Calculations on As1 In1 Te2 Zn2 [Imm2] with r2SCAN+rVV10 yield a ΔH$_f$ of -0.5 eV atom⁻¹.
Calculations on the (0001) surface of Mg4Sb2O9 [P-3c1] (atoms: as cut) with DFT-r2SCAN yield a semilocal ionization energy of 3.16 eV and an E$_{vac}$ − E$_{CBM}$ (semilocal DFT) of -0.57 eV.